We ran hybrid DFT (HSE06) on RbClF4 in I4/mcm and found that its calculated band gap is 5.53 eV.

When Cl₁₆Ga₄Hg₁₁P₄ in C2/m is calculated with hybrid DFT (HSE06), the calculated band gap is 2.73 eV.

We ran DFT-PBE on La2NiZn5 in Amm2 and found that its calculated band gap is 0.00 eV.

When BeNaSb in P6̄m2 is calculated with DD-r2SCANH with spin-orbit coupling, the calculated band gap is 0.81 eV.